Formula & Space group & Theory & Net moment [μB/atom] \\
\hline
tetragonal Eu$_2$CaBN$_3$ & P4/mmm & r2SCAN & 2.0 \\
La2SnGe2 & P4/mbm & PBEsol & 0.0 \\